First-principles data

We ran r2SCAN meta-GGA on K3MoO3(PO4) in C2/m and found that its centre of the most intense infrared absorption band is 837 cm-1, its absolute infrared intensity of the most intense band is 901 km/mol, its total IR intensity is 5777 km/mol and its largest ω_LO among the polar modes is 1184 cm-1.
When RuPSe in P21/c is calculated with r2SCAN meta-GGA, the centre of the most intense infrared absorption band is 315 cm-1, the absolute infrared intensity of the most intense band is 578 km/mol, the total IR intensity is 2073 km/mol and the largest ω_LO among the polar modes is 411 cm-1.
When Cu3VTe3S in R3m is calculated with r2SCAN meta-GGA, the centre of the most intense infrared absorption band is 420 cm-1, the absolute infrared intensity of the most intense band is 150 km/mol, the total IR intensity is 280 km/mol and the largest ω_LO among the polar modes is 425 cm-1.
When MoCl3 in P-31c is calculated with r2SCAN+U+rVV10 and HSE06, the centre of the most intense infrared absorption band is 288 cm-1, the absolute infrared intensity of the most intense band is 357 km/mol, the total IR intensity is 517 km/mol and the largest ω_LO among the polar modes is 342 cm-1.